First-principles data

compound, space group, theory, elastic shear modulus [GPa], elastic modulus [GPa]
Sc3Ir2Si3, Cmcm, r2SCAN meta-GGA, 85, 215
GaAlO3, R-3, r2SCAN meta-GGA, 127, 325